First-principles data

| crystal | symmetry | system | theory | result |
|---|---|---|---|---|
| (11-20)-oriented ordered Cd0.5Zn0.5S0.5Se0.5 surface | R3m, #160 | 4.1 Å thick film | MACE-MPA-0 (machine-learned potential) | surface energy 0.18 J/m² |
| TiSnS4 | Imma | (110) surface, 7.5 Å film | r2SCAN | ionization potential 6.31 eV |